Calculated properties

## TaSiC2 in P3m1
PET-OMat-S (machine-learned potential) results
elastic stiffness constant C44: 30.07 GPa

## zirconium vanadium niobium nitride (Zr2VNb2N5) in R3m
PET-OMAD-S (machine-learned potential) results
cell volume per atom: 10.6 A^3/atom